formula, space group, case, theory, remark, result
wurtzite Al0.67Sc0.33N with Ti on 12.5% of the cation sites and compensating vacancies on 4.17% of the cation sites, -, "stress-free, one quasi-random Al24Sc16Ti6N48 cell", r2SCAN, -, "κ_⊥ (static, perpendicular to c, fixed strain) 10.75; ε_∥(0) for E ∥ c at fixed strain 20.10"
monoclinic HfO₂(1̄11) ALD starting surface with 2.3 terminal hydroxyls and 2.3 bridging hydroxyls (OH) per nm², -, "reaction O-H* + (O)2Hf(NEtMe)2* → (O)3Hf(NEtMe)* + HNEtMe (later ligand exchange; following O-H* + Hf(NEtMe)4 → O-Hf(NEtMe)3* + HNEtMe and then O-H* + O-Hf(NEtMe)3* → (O)2Hf(NEtMe)2* + HNEtMe; the grafted Hf is bonded to three O of the surface), 1.31 nm² supercell", RPBE//r2SCAN+rVV10, r2SCAN+rVV10 missed its lab check on barriers; a lower path may exist, "forward reaction barrier, E_a,fwd 0.80 eV; reverse reaction barrier relative to the adsorbed product state 0.47 eV; maximum uphill energy along the full pathway through desorption, from any state to any later one 1.28 eV"
gas-phase dissociative electron attachment e⁻ + InMe(OH2) → In(OH2)⁻ (as loosely held pieces) + CH3, -, -, r2SCAN-D4//ωB97X-D3(BJ), not checked against measurements, thermodynamic threshold energy at 0 K 1.48 eV
InGaZnO₄ (amorphous), -, "In atom (bonded to 5 O at 2.05 to 2.23 Å), quenched structure 3, no defects", HSE06 on r2SCAN geometries, "such values missed their lab check, which had only other elements; a learned potential made the glass", C_Q(¹¹⁵In) 323 MHz
clean W(110) surface, -, "Cl atom (in ClSi; bonded to Si) of the adsorbed product of the step SiH2Cl2 → SiH2Cl* + Cl*, adsorbed at a surface density of 0.88 × 10¹⁴ per cm²", r2SCAN on r2SCAN+rVV10 geometries, the product may have lower forms, "net Bader charge of the chlorine atom in the ground state -0.74 e; final-state partial charge on Cl from Bader analysis, including the charge of the core hole -0.06 e; screening electrons gained by the adsorbate with the core hole (Bader count, which overstates charge transfer) 0.68"
calcium–hafnium neutral-atom pair in isolation, -, "lowest state found, head-on (180° c.m. scattering), c.m. energies", scalar-relativistic PBE0, not checked against measurements, minimum internuclear distance at a collision energy of 300 eV 0.838 angstrom; minimum internuclear distance at a collision energy of 1000 eV 0.605 angstrom; minimum internuclear distance at a collision energy of 3000 eV 0.4312 angstrom
a free-standing (001) film of 6 cation layers cut from polar orthorhombic (Pca21) Hf0.5Zr0.5O2, -, "polar axis c, Hf and Zr in alternate planes, with 1 × (OH⁻ added on the positive face and H⁺ added on the negative face) per 26 Å² cell", PBEsol on r2SCAN+rVV10 geometries, not checked against measurements, "surface formation energy (mean of both faces, relative to the crystal and free H2O at 0 K) 1.19 J/m²; relative energy (references: bulk monoclinic P21/c and free H₂O, 0 K) 384.2 meV per cation; parent-crystal ΔE vs. bulk monoclinic (P21/c) 55.8 meV per cation"
amorphous Ga-Zn oxide (Ga:Zn = 1:2), -, "O atom (bonded to 2 Ga and 2 Zn at 1.87 to 2.01 Å), defect-free, quenched sample 2", r2SCAN with semicore states, such values missed their lab check; a learned potential made the glass, C_Q (e²qQ/h) of ¹⁷O 2.44 MHz
"loss of one F atom from adsorbed BF₃ to the Mo(321) surface, leaving BF₂* and F*", -, -, optB88-vdW//rev-vdW-DF2, the same calculation in rev-vdW-DF2 missed its lab check, E_a from the adsorbed reactant 0.21 eV; TS energy vs. gas-phase reactant -0.57 eV
bare TiN (100) substrate, -, "reacted CF3COOH (split into C2F3O2 (on Ti) and H (on N)), adsorbed at a surface density of 0.86 × 10¹⁴ per cm²", r2SCAN on r2SCAN+rVV10 geometries, other products may be lower, Φ (with adsorbate) 3.53 eV
CF₂ on amorphous SiO₂ with 4.1 Si-CH₃ groups/nm², -, "adsorbed as the whole molecule, 0.69 per square nanometre", ωB97M-V//r2SCAN+rVV10, "not checked against measurements; one small patch, and a learned potential made the glass; at best metastable, as a reacted form is lower in r2SCAN+rVV10", E_ads (negative for stable adsorption) -0.34 eV
protolytic elimination of HF from BF₃ + HCl to form BClF₂ in the gas phase, -, -, ωB97M-V//ωB97X-D3(BJ), -, Eckart transmission coefficient for the highest-energy transition state at 100 °C 1.8; Eckart transmission coefficient for the highest-energy transition state at 200 °C 1.4; Eckart transmission coefficient for the highest-energy transition state at 300 °C 1.3; Eckart transmission coefficient for the highest-energy transition state at 400 °C 1.2
Si-H cleavage reaction between F⁻(aq) and the Si(GeH₃)(OH)₂-H cluster model of SiGe, -, "explicit solvation by 3 further H2O, 1 mol dm⁻³ etchant, by an associative mechanism", r2SCAN-D4/SMD//B3LYP-D4, this method missed its lab check, G(product complex) − G(separated reactants) at 25 °C -73.9 kJ/mol
Ru(0001)-(2×2) with 0.25 ML of O in hcp sites, -, "C atom (bonded to 3 F and C; one of 2 alike) of intact adsorbed hexafluoroacetylacetone (enol), adsorbed at a surface density of 0.99 × 10¹⁴ per cm²", r2SCAN on r2SCAN+rVV10 geometries, -, "net Bader charge of the carbon atom in the ground state 1.80 e; final-state partial charge on C from Bader analysis, including the charge of the core hole 0.84 e; screening electrons gained by the adsorbate with the core hole (Bader count, which overstates charge transfer) 0.63; initial-state C 1s CLS range over like atoms (max − min) 0.06 eV"
4H-SiC, -, "mercury incorporated on the silicon sublattice, most favourable atomic arrangement for each defect charge", DD-r2SCAN, not checked against measurements, "lowest eigenvalue of the elastic dipole tensor in charge state -2, with the Fermi level at the VBM (positive for lattice expansion) 15.1 eV; P_2 (principal elastic dipole components ordered P_1 ≤ P_2 ≤ P_3, positive = expansive), q = -2, E_F = E_VBM 15.1 eV; P_max(q = -2, E_F = E_VBM), largest eigenvalue of the elastic dipole tensor (positive = expansion) 24.0 eV"
BaPb₃, R3̄m, structure optimized with r2SCAN, HSE06 + Boltzmann transport with a constant mean free path, the same calculation in r2SCAN missed its lab check; so anisotropic that a polycrystal's value can lie far from the mean, ordinary low-field Hall coefficient R_H for B ∥ a at 295 K (negative for electrons) 4.80 ×10⁻¹⁰ m³/C; normal Hall coefficient at 295 K in a weak magnetic field parallel to c (negative for n-type conduction) 5.67 ×10⁻¹⁰ m³/C; directional mean of the ordinary Hall coefficient for ω_cτ ≪ 1 at 295 K (R_H < 0 for electrons) 5.09 ×10⁻¹⁰ m³/C
5-layer stack of WSe2 in AbA CaC AcA CaC AcA stacking, -, "stacking listed bottom to top, anions in uppercase", optB86b-vdW, not checked against measurements, separation of the closest atomic planes of layers 1 and 2 (numbered bottom to top) 3.200 angstrom; separation of the closest atomic planes of layers 2 and 3 (numbered bottom to top) 3.190 angstrom; separation of the closest atomic planes of layers 3 and 4 (numbered bottom to top) 3.190 angstrom; separation of the closest atomic planes of layers 4 and 5 (numbered bottom to top) 3.189 angstrom
the gas-phase dissociation Si(NH2)(NMe2)3⁺ → Si(NMe2)3 + NH2⁺, -, -, ωB97M-V//ωB97X-D3(BJ), not checked against measurements, dissociation energy (T = 0 K) 8.70 eV
rutile cell of 8 TiO₂ formula units with 2 Ti replaced with Ga and 1 O atom removed, -, "(110) film, +2% biaxial misfit strain, most stable of the configurations tested, P1 phase, ideal rutile frame with a ≤ b, mechanically clamped single domain at 0 K", r2SCAN+rVV10 with PBEsol's Born charges and ε∞, "this method missed its lab check; for one orientation of the dopants; the cell is polar, so this may be a frozen ferroelectric's response; undoped rutile TiO2 comes out much too soft", average static dielectric constant 56.3; total (electronic + ionic) out-of-plane dielectric constant 52.9; static dielectric constant ε_0 in the a direction 43.9; zero-frequency dielectric constant for E ∥ b 57.6; zero-frequency relative permittivity for E ∥ c 67.5
P42/nmc HfO₂ containing 3.12 cation% Si and non-compensating O vacancies on 3.12% of the O sublattice, -, "zero pressure, one Hf₃₁SiO₆₂ SQS", LDA, not checked against measurements, shortest pseudocubic lattice parameter 4.994 angstrom; length of the middle pseudocubic axis 4.995 angstrom; largest pseudocubic lattice parameter 5.066 angstrom
Nb₃S₄, P6₃/m, structure optimized with r2SCAN, PBEsol, -, "a-axis ρ₀λ figure of merit in the constant-mean-free-path approximation 84.6 ×10⁻¹⁶ Ω m²; resistivity–mean free path product for transport along c, constant-λ approximation 17.4 ×10⁻¹⁶ Ω m²; product of bulk resistivity and electron mean free path ρ_0λ (constant λ, conductivity averaged over directions) 37.0 ×10⁻¹⁶ Ω m²"
interstitial hydrogen in amorphous gallium zinc oxide (Ga:Zn = 2:1), -, "N = 168 atoms, sample 5", r2SCAN + transition-state theory, a learned potential made the glass; not checked against measurements, ratio of proton to deuteron diffusion coefficients at 100 °C 1.1; ratio of proton to deuteron diffusion coefficients at 200 °C 1.2; ratio of proton to deuteron diffusion coefficients at 300 °C 1.2; ratio of proton to deuteron diffusion coefficients at 400 °C 1.3
reaction AlH₂(OSiH₃)(g) + e⁻ → AlH₂⁺(g) + SiH₃O(g) + 2e⁻, -, -, PBE0-D3(BJ)//ωB97X-D3(BJ), not checked against measurements, thermodynamic threshold energy at 0 K 12.75 eV
F-decorated O vacancy near the interface of amorphous HfO₂ on amorphous In₃GaZn₂O₈, -, "z = 0.8 Å into amorphous HfO₂, with z = 0 at interface 1", HISS, one site in one model; the defect moves or rebonds away from this site; a lower structure may be missing; not checked against measurements, "energy gain on capture of a free F atom (positive if bound), Fermi level at the a-In₃GaZn₂O₈ valence band maximum 1.93 eV; E_bind of F (isolated-atom reference, positive = stable against loss of the atom), E_F at mid-gap of amorphous In₃GaZn₂O₈ 3.53 eV; detachment energy of fluorine as a free atom when the Fermi level lies at the conduction band edge of amorphous In₃GaZn₂O₈ 5.12 eV"